Simulation summary

With binary-encounter-Bethe (BEB) theory on Hartree-Fock orbitals with an ωB97M-V threshold, we obtain for gaseous GeMe4 (name: tetramethylgermane) (remark: not checked against measurements) an electron-impact ionisation rate coefficient for Maxwellian electrons at kT = 2 eV of 4.1e-16 m³/s, an electron-impact ionisation rate coefficient for Maxwellian electrons at kT = 3 eV of 3.3e-15 m³/s, an electron-impact ionisation rate coefficient for Maxwellian electrons at kT = 5 eV of 2.2e-14 m³/s and an electron-impact ionisation rate coefficient for Maxwellian electrons at kT = 10 eV of 1.1e-13 m³/s. Calculations on gaseous GeMe3(StBu) (name: (tert-butanethiolato)trimethylgermane) with binary-encounter-Bethe (BEB) theory on Hartree-Fock orbitals with an ωB97M-V threshold (remark: not checked against measurements) yield an electron-impact ionisation rate coefficient for Maxwellian electrons at kT = 2 eV of 8e-16 m³/s, an electron-impact ionisation rate coefficient for Maxwellian electrons at kT = 3 eV of 5.8e-15 m³/s, an electron-impact ionisation rate coefficient for Maxwellian electrons at kT = 5 eV of 3.6e-14 m³/s and an electron-impact ionisation rate coefficient for Maxwellian electrons at kT = 10 eV of 1.9e-13 m³/s. Calculations on gaseous SnFBr3 (name: tribromofluorotin) with binary-encounter-Bethe (BEB) theory on Hartree-Fock orbitals with an ωB97M-V threshold (remark: not checked against measurements) yield an electron-impact ionisation rate coefficient for Maxwellian electrons at kT = 2 eV of 2.5e-16 m³/s, an electron-impact ionisation rate coefficient for Maxwellian electrons at kT = 3 eV of 2.6e-15 m³/s, an electron-impact ionisation rate coefficient for Maxwellian electrons at kT = 5 eV of 1.9e-14 m³/s and an electron-impact ionisation rate coefficient for Maxwellian electrons at kT = 10 eV of 1e-13 m³/s. With binary-encounter-Bethe (BEB) theory on Hartree-Fock orbitals with an ωB97M-V threshold, we obtain for gaseous BCl3(NCMe) (name: (acetonitrile)trichloroboron) (remark: not checked against measurements) an electron-impact ionisation rate coefficient for Maxwellian electrons at kT = 2 eV of 3.6e-16 m³/s, an electron-impact ionisation rate coefficient for Maxwellian electrons at kT = 3 eV of 3.2e-15 m³/s, an electron-impact ionisation rate coefficient for Maxwellian electrons at kT = 5 eV of 2.2e-14 m³/s and an electron-impact ionisation rate coefficient for Maxwellian electrons at kT = 10 eV of 1.2e-13 m³/s. With binary-encounter-Bethe (BEB) theory on Hartree-Fock orbitals with an ωB97M-V threshold, we obtain for gaseous Mg(CF3)2 (name: bis(trifluoromethyl)magnesium) (remark: not checked against measurements) an electron-impact ionisation rate coefficient for Maxwellian electrons at kT = 2 eV of 6.9e-17 m³/s, an electron-impact ionisation rate coefficient for Maxwellian electrons at kT = 3 eV of 6.9e-16 m³/s, an electron-impact ionisation rate coefficient for Maxwellian electrons at kT = 5 eV of 6e-15 m³/s and an electron-impact ionisation rate coefficient for Maxwellian electrons at kT = 10 eV of 4.4e-14 m³/s. With binary-encounter-Bethe (BEB) theory on Hartree-Fock orbitals with an ωB97M-V threshold, we obtain for gaseous FeCpH(CO)2 (name: dicarbonyl(cyclopentadienyl)hydridoiron) (remark: not checked against measurements; Hartree-Fock's electronic state may differ from DFT's) an electron-impact ionisation rate coefficient for Maxwellian electrons at kT = 2 eV of 9.2e-16 m³/s, an electron-impact ionisation rate coefficient for Maxwellian electrons at kT = 3 eV of 5.2e-15 m³/s, an electron-impact ionisation rate coefficient for Maxwellian electrons at kT = 5 eV of 2.7e-14 m³/s and an electron-impact ionisation rate coefficient for Maxwellian electrons at kT = 10 eV of 1.3e-13 m³/s. With binary-encounter-Bethe (BEB) theory on Hartree-Fock orbitals with an ωB97M-V threshold, we obtain for gaseous Hf(OtBu)2 (name: bis(tert-butoxo)hafnium) (remark: not checked against measurements; Hartree-Fock's electronic state may differ from DFT's) an electron-impact ionisation rate coefficient for Maxwellian electrons at kT = 2 eV of 2.3e-15 m³/s, an electron-impact ionisation rate coefficient for Maxwellian electrons at kT = 3 eV of 1e-14 m³/s, an electron-impact ionisation rate coefficient for Maxwellian electrons at kT = 5 eV of 4.7e-14 m³/s and an electron-impact ionisation rate coefficient for Maxwellian electrons at kT = 10 eV of 2.1e-13 m³/s. With binary-encounter-Bethe (BEB) theory on Hartree-Fock orbitals with an ωB97M-V threshold, we obtain for gaseous HfCl3(NHMe) (name: trichloro(methylamido)hafnium) (remark: not checked against measurements; Hartree-Fock's electronic state may differ from DFT's) an electron-impact ionisation rate coefficient for Maxwellian electrons at kT = 2 eV of 2.8e-16 m³/s, an electron-impact ionisation rate coefficient for Maxwellian electrons at kT = 3 eV of 2.7e-15 m³/s, an electron-impact ionisation rate coefficient for Maxwellian electrons at kT = 5 eV of 2.1e-14 m³/s and an electron-impact ionisation rate coefficient for Maxwellian electrons at kT = 10 eV of 1.2e-13 m³/s. Calculations on gaseous Pd(allyl) (name: (allyl)palladium) with binary-encounter-Bethe (BEB) theory on Hartree-Fock orbitals with an ωB97M-V threshold (remark: not checked against measurements; Hartree-Fock's electronic state may differ from DFT's) yield an electron-impact ionisation rate coefficient for Maxwellian electrons at kT = 2 eV of 9.5e-16 m³/s, an electron-impact ionisation rate coefficient for Maxwellian electrons at kT = 3 eV of 5.1e-15 m³/s, an electron-impact ionisation rate coefficient for Maxwellian electrons at kT = 5 eV of 2.5e-14 m³/s and an electron-impact ionisation rate coefficient for Maxwellian electrons at kT = 10 eV of 1.1e-13 m³/s. With binary-encounter-Bethe (BEB) theory on Hartree-Fock orbitals with an ωB97M-V threshold, we obtain for gaseous GeOBr (name: bromooxogermanium) (remark: not checked against measurements; its ionization threshold is unsure) an electron-impact ionisation rate coefficient for Maxwellian electrons at kT = 2 eV of 2.2e-16 m³/s, an electron-impact ionisation rate coefficient for Maxwellian electrons at kT = 3 eV of 1.8e-15 m³/s, an electron-impact ionisation rate coefficient for Maxwellian electrons at kT = 5 eV of 1.2e-14 m³/s and an electron-impact ionisation rate coefficient for Maxwellian electrons at kT = 10 eV of 6e-14 m³/s. With binary-encounter-Bethe (BEB) theory on Hartree-Fock orbitals with an ωB97M-V threshold, we obtain for gaseous ClO3F (name: fluorotrioxochlorine) (remark: not checked against measurements) an electron-impact ionisation rate coefficient for Maxwellian electrons at kT = 2 eV of 1.5e-17 m³/s, an electron-impact ionisation rate coefficient for Maxwellian electrons at kT = 3 eV of 2.4e-16 m³/s, an electron-impact ionisation rate coefficient for Maxwellian electrons at kT = 5 eV of 2.8e-15 m³/s and an electron-impact ionisation rate coefficient for Maxwellian electrons at kT = 10 eV of 2.4e-14 m³/s. With binary-encounter-Bethe (BEB) theory on Hartree-Fock orbitals with an ωB97M-V threshold, we obtain for gaseous Nb(NMe2)2 (name: bis(dimethylamido)niobium) (remark: not checked against measurements; Hartree-Fock's electronic state may differ from DFT's) an electron-impact ionisation rate coefficient for Maxwellian electrons at kT = 2 eV of 1.9e-15 m³/s, an electron-impact ionisation rate coefficient for Maxwellian electrons at kT = 3 eV of 9e-15 m³/s, an electron-impact ionisation rate coefficient for Maxwellian electrons at kT = 5 eV of 4e-14 m³/s and an electron-impact ionisation rate coefficient for Maxwellian electrons at kT = 10 eV of 1.7e-13 m³/s. With binary-encounter-Bethe (BEB) theory on Hartree-Fock orbitals with an ωB97M-V threshold, we obtain for gaseous Si(OMe)3(OEt) (name: ethoxytrimethoxysilane) (remark: not checked against measurements) an electron-impact ionisation rate coefficient for Maxwellian electrons at kT = 2 eV of 2.1e-16 m³/s, an electron-impact ionisation rate coefficient for Maxwellian electrons at kT = 3 eV of 2.2e-15 m³/s, an electron-impact ionisation rate coefficient for Maxwellian electrons at kT = 5 eV of 1.9e-14 m³/s and an electron-impact ionisation rate coefficient for Maxwellian electrons at kT = 10 eV of 1.2e-13 m³/s. Calculations on gaseous OsMe2 (name: dimethylosmium) with binary-encounter-Bethe (BEB) theory on Hartree-Fock orbitals with an ωB97M-V threshold (remark: not checked against measurements; Hartree-Fock's electronic state may differ from DFT's) yield an electron-impact ionisation rate coefficient for Maxwellian electrons at kT = 2 eV of 6.6e-16 m³/s, an electron-impact ionisation rate coefficient for Maxwellian electrons at kT = 3 eV of 4.1e-15 m³/s, an electron-impact ionisation rate coefficient for Maxwellian electrons at kT = 5 eV of 2.2e-14 m³/s and an electron-impact ionisation rate coefficient for Maxwellian electrons at kT = 10 eV of 9.8e-14 m³/s. With binary-encounter-Bethe (BEB) theory on Hartree-Fock orbitals with an ωB97M-V threshold, we obtain for gaseous HfCp(NMe2)3 (name: (cyclopentadienyl)tris(dimethylamido)hafnium) (remark: not checked against measurements; Hartree-Fock's electronic state may differ from DFT's) an electron-impact ionisation rate coefficient for Maxwellian electrons at kT = 2 eV of 1.6e-15 m³/s, an electron-impact ionisation rate coefficient for Maxwellian electrons at kT = 3 eV of 9.8e-15 m³/s, an electron-impact ionisation rate coefficient for Maxwellian electrons at kT = 5 eV of 5.5e-14 m³/s and an electron-impact ionisation rate coefficient for Maxwellian electrons at kT = 10 eV of 2.7e-13 m³/s. With binary-encounter-Bethe (BEB) theory on Hartree-Fock orbitals with an ωB97M-V threshold, we obtain for gaseous GaMe(OAc) (name: (acetato)(methyl)gallium) (remark: not checked against measurements) an electron-impact ionisation rate coefficient for Maxwellian electrons at kT = 2 eV of 4.1e-16 m³/s, an electron-impact ionisation rate coefficient for Maxwellian electrons at kT = 3 eV of 2.5e-15 m³/s, an electron-impact ionisation rate coefficient for Maxwellian electrons at kT = 5 eV of 1.5e-14 m³/s and an electron-impact ionisation rate coefficient for Maxwellian electrons at kT = 10 eV of 7.8e-14 m³/s.